First-principles data

compound & symmetry & method & remark & energy relative to the C2/m order [meV/atom] \\
\hline
Cd3ZnO4 & C2/m & LDA (VWN) & doubtful: it includes the strain energy of another functional's geometry & -0.014 \\